Computed values

PBE gives chalcopyrite CuAlSe2(110) surface (t_film = 5.9 Å) an electron affinity of 4.52 eV.

r2SCAN predicts that Ga2In3As5(11-20) surface (No. 160) (t_film = 8.4 Å) has an electron affinity of 3.87 eV.

PBE+D3 gives the (100) surface of CaCdF4 (Pmmn) (3.9 Å film) an electron affinity of 3.38 eV.

rSCAN gives the (110) surface of ScInN2 (P4/mmm) (9.1 Å film) an electron affinity of 3.53 eV.

AM05 predicts that the (010) surface of SnSi2Ge3 (Imm2) (18.2 Å film, hydrogen-capped) has an electron affinity of 3.40 eV.

r2SCAN predicts that SnGeTe2(010) surface (No. 8) (t_film = 8.6 Å) has an electron affinity of 3.96 eV.

optB86b-vdW predicts that the (100) surface of YVO4 (I41/amd) (7.1 Å film) has an electron affinity of 4.39 eV.

LDA gives a free-standing 2D crystal of Bi2Te2S (No. 166) (3L) an electron affinity of 4.89 eV.

r2SCAN predicts that Ge2Si3C3Sn2(11-20) surface (No. 160) (t_film = 7.3 Å) has an electron affinity of 4.34 eV.

LAK predicts that a free-standing 2D crystal of In4Te2SeS has an electron affinity of 3.95 eV.

PBE gives a (10-10) slab of ZnS (with a thickness of about 10 Å) an electron affinity of 3.76 eV.

optB88-vdW gives Zn5S4Se(11-20) surface (No. 160) (t_film = 7.7 Å) an electron affinity of 3.82 eV.

HSE06@PBE gives GaAl2P3(100) surface (No. 119) (t_film = 3.9 Å) an electron affinity of 3.38 eV.

PBEsol gives Sc2BiO4Br(101) surface (No. 123) (t_film = 3.6 Å) an electron affinity of 3.44 eV.

PBE gives Ge2Si(100) surface (No. 31) (film thickness: 4.0 Å, termination: H) an electron affinity of 2.96 eV.

PBEsol gives In3P2Sb(100) surface (No. 119) (t_film = 8.6 Å) an electron affinity of 4.03 eV.